Formula & Symmetry & Case & lab value & Theory & Remark & Result \\
\hline
orthorhombic In$_{7}$NP$_{6}$ & Imm2 & neutral phosphorus on the indium site (P$_{\mathrm{In}}$) (site 4 of 4), 28 atoms per supercell & - & HSE06 hybrid DFT & - & calculated widest gap near the Fermi level 0.858 eV; calculated gap between filled and empty levels 0.858 eV \\
Sn3Ge2 & C2 & - & - & r2SCAN meta-GGA & - & density of states within about 0.4 eV of the Fermi level 0.078 states/eV per atom \\
monoclinic CdAs$_{2}$ & P2$_{1}$/c & - & CdAs2 (tetragonal, I4122): density 5.64 g/cm³ & r2SCAN meta-GGA & - & lattice constant a 9.933 Å; lattice constant b 8.051 Å; lattice constant c 8.459 Å; density 5.272 g/cm³; mean distance to the nearest neighbour 2.498 Å; β of the conventional cell 102.4 ° \\
BaRu2O6 & Pbam & (010) surface, 10.1 Å film & - & mBEEF & doubtful: it includes the strain energy of another functional's geometry & surface energy 1.00 J/m² \\
tetragonal ordered Mg$_{0.2}$Zn$_{0.8}$Se & I-4 & (100) surface, thickness t = 9.0 Å & - & DFT (PBEsol) & - & electron affinity 4.36 eV \\
tetragonal Ni$_{5}$Co$_{4}$ & I4/mmm & (100) surface, thickness t = 7.4 Å & - & HSE06 hybrid DFT & doubtful: it includes the strain energy of another functional's geometry & surface energy 1.90 J/m² \\
trigonal ZnCd$_{7}$S$_{6}$Se$_{2}$ & P3m1 & neutral sulfur vacancy (V$_{\mathrm{S}}$) (site 6 of 6), 48 atoms per supercell & - & DD-PBE0 & - & calculated widest gap near the Fermi level 2.023 eV; calculated gap between filled and empty levels 2.023 eV \\
monoclinic Ge$_{4}$SSe$_{2}$Te & Pm & atomically thin sheet, 3 ML & - & rVV10 & - & cleavage energy 0.52 J/m² \\